Computed values

hexagonal AuPd [P-6m2, hexagonal] / r2SCAN / elastic tensor component C13: 127.0 GPa / elastic tensor component C33: 254.7 GPa / elastic tensor component C44: 32.11 GPa / Poisson's ratio (Hill): 0.386 / polycrystalline longitudinal sound velocity: 3.819 km s⁻¹ / transverse wave speed cT in a polycrystalline solid: 1.646 km s⁻¹
trigonal RbRhTe2 [P-3m1, trigonal] / PBEsol / elastic tensor component C13: 26.51 GPa / elastic tensor component C33: 65.46 GPa / elastic tensor component C44: 22.08 GPa / Poisson's ratio (Hill): 0.271 / polycrystalline longitudinal sound velocity: 3.532 km s⁻¹ / transverse wave speed cT in a polycrystalline solid: 1.979 km s⁻¹
rhombohedral Ag2LaMg [R-3m, rhombohedral] / PBEsol / elastic tensor component C13: 48.07 GPa / elastic tensor component C33: 61.97 GPa / elastic tensor component C44: 26.84 GPa / direction-averaged Drude plasma frequency: 4.888 eV / ħω_p,ab: 5.435 eV / c-axis Drude plasma frequency: 3.548 eV
trigonal PtS4Sn [P-3m1, trigonal] / rev-vdW-DF2 / elastic tensor component C13: 20.87 GPa / elastic tensor component C33: 26.96 GPa / elastic tensor component C44: 14.13 GPa / Poisson's ratio (Hill): 0.238